Calculations on FeAgO4 in I-4 with DFT-HSE06 yield a maximum site-projected spin moment of 1.454 μ_B.
Calculations on HfAuCu4 in F-43m with rev-vdW-DF2 yield an electronic density of states near the Fermi level (within about 0.2 eV) of 0.510 states/eV per atom.